AbC BcA-stacked parallel MgCl2-on-PtS2 heterobilayer, site letters run upward, cations lowercase and anions uppercase, layers constrained to equal in-plane lattice constants by LDA (remark: not checked against measurements) => energy relative to AbC AbC stacking 0.42 meV per unit cell, interlayer spacing between the facing atomic planes 2.980 Å, electrostatic potential step (vacuum above minus below) 158.8 mV, interlayer shear mode of rigid layers 18.9 cm-1, interlayer breathing mode of rigid layers 37.4 cm-1
a parallel bilayer of MgCl2 on HfS2 with its upper layer shifted 5/12 of the cell's long diagonal from AbC CaB stacking, sites lettered from the bottom, anions in capitals, strained to a common lattice, AbC AbC is at 1/3 by r2SCAN+rVV10 (remark: not checked against measurements) => energy relative to AbC AbC stacking 7.29 meV per unit cell, interlayer spacing between the facing atomic planes 3.162 Å, electrostatic potential step (vacuum above minus below) 86.8 mV
parallel bilayer of CdI2-type ZnBr2 on SnSe2 midway between AbC AbC and AbC BcA stacking, site letters run upward, cations lowercase and anions uppercase, layers constrained to equal in-plane lattice constants by optB86b-vdW (remark: not checked against measurements; sensitive to the choice of valence shells) => energy relative to AbC AbC stacking 17.04 meV per unit cell, interlayer spacing between the facing atomic planes 3.311 Å
parallel bilayer of CdI2 in AbC CaB stacking, registry given bottom first, anions in caps by r2SCAN+rVV10 (remark: not checked against measurements) => energy relative to AbC AbC stacking 72.08 meV per unit cell, interlayer spacing between the facing atomic planes 4.223 Å
a bilayer of HfSSe (Se-Hf-S from the bottom) on HfSSe (S-Hf-Se from the bottom) with its upper layer shifted 1/6 of the cell's long diagonal from AbC CaB stacking, sites lettered from the bottom, anions in capitals, AbC AbC is at 1/3 by r2SCAN+rVV10 (remark: not checked against measurements) => energy relative to AbC AbC stacking 50.86 meV per unit cell, interlayer spacing between the facing atomic planes 3.491 Å
bilayer of BiTeI (Te-Bi-I from the bottom) in AbC BcA stacking, registry given bottom first, anions in caps by LDA (remark: not checked against measurements) => energy relative to AbC AbC stacking 17.85 meV per unit cell, interlayer spacing between the facing atomic planes 3.099 Å, electrostatic potential step (vacuum above minus below) -642.2 mV, interlayer shear mode of rigid layers 11.2 cm-1, interlayer breathing mode of rigid layers 23.9 cm-1
ZrSSe (S-Zr-Se from the bottom) on SnS2 bilayer in AbC BcA stacking, site letters run upward, cations lowercase and anions uppercase, layers constrained to equal in-plane lattice constants by HSE06-D3(BJ) on r2SCAN+rVV10 geometries (remark: not checked against measurements; sensitive to the layer spacing, which this method didn't relax) => energy relative to AbC AbC stacking 23.58 meV per unit cell
bilayer of BiTeBr (Br-Bi-Te from the bottom) on BiTeBr (Te-Bi-Br from the bottom) in AbC BcA stacking, registry given bottom first, anions in caps by HSE06-D3(BJ) on r2SCAN+rVV10 geometries (remark: not checked against measurements; sensitive to the layer spacing, which this method didn't relax) => energy relative to AbC AbC stacking 3.47 meV per unit cell
HfSSe-on-HfSe2 heterobilayer at a fractional upper-layer shift of 1/6 of the long unit-cell diagonal from the AbC CaB registry, HfSSe ordered S-Hf-Se bottom to top, sites lettered from the bottom, anions upper-case, strained to a shared lattice, AbC AbC at 1/3 by r2SCAN+rVV10 (remark: not checked against measurements) => energy relative to AbC AbC stacking 49.46 meV per unit cell, interlayer spacing between the facing atomic planes 3.429 Å, electrostatic potential step (vacuum above minus below) -59.6 mV
a bilayer of SnSSe (Se-Sn-S from the bottom) on SnSSe (S-Sn-Se from the bottom) with its upper layer shifted 7/12 of the cell's long diagonal from AbC CaB stacking, sites lettered from the bottom, anions in capitals, AbC AbC is at 1/3 by r2SCAN+rVV10 (remark: not checked against measurements) => energy relative to AbC AbC stacking 17.61 meV per unit cell, interlayer spacing between the facing atomic planes 3.314 Å
a parallel bilayer of CdI2-type ZnCl2 on HfS2 midway between AbC AbC and AbC BcA stacking, sites lettered from the bottom, anions in capitals, strained to a common lattice by LDA (remark: not checked against measurements) => energy relative to AbC AbC stacking 16.58 meV per unit cell, interlayer spacing between the facing atomic planes 3.044 Å, electrostatic potential step (vacuum above minus below) 102.8 mV
parallel MgBr2/SnSe2 bilayer (MgBr2 on top) halfway between AbC AbC and AbC BcA stacking, site letters run upward, cations lowercase and anions uppercase, layers constrained to equal in-plane lattice constants by rev-vdW-DF2 (remark: not checked against measurements; sensitive to the choice of valence shells) => energy relative to AbC AbC stacking 14.73 meV per unit cell, interlayer spacing between the facing atomic planes 3.336 Å
PtSSe(S-Pt-Se)/HfS2, halfway between AbC AbC and AbC BcA, PtSSe on top and its atoms listed from the bottom, site letters run upward, cations lowercase and anions uppercase, layers constrained to equal in-plane lattice constants by optB86b-vdW (remark: not checked against measurements; sensitive to the choice of valence shells) => energy relative to AbC AbC stacking 32.50 meV per unit cell, interlayer spacing between the facing atomic planes 3.036 Å
SnSSe-on-ZrSe2 heterobilayer at a fractional upper-layer shift of 7/12 of the long unit-cell diagonal from the AbC CaB registry, SnSSe ordered S-Sn-Se bottom to top, sites lettered from the bottom, anions upper-case, strained to a shared lattice, AbC AbC at 1/3 by r2SCAN+rVV10 (remark: not checked against measurements) => energy relative to AbC AbC stacking 24.27 meV per unit cell, interlayer spacing between the facing atomic planes 3.180 Å, electrostatic potential step (vacuum above minus below) 242.4 mV
bilayer of BiTeCl (Cl-Bi-Te from the bottom) on BiTeCl (Te-Bi-Cl from the bottom) in AbC BcA stacking, registry given bottom first, anions in caps by LDA (remark: not checked against measurements) => energy relative to AbC AbC stacking -14.90 meV per unit cell, interlayer spacing between the facing atomic planes 2.504 Å, interlayer shear mode of rigid layers 17.1 cm-1, interlayer breathing mode of rigid layers 25.0 cm-1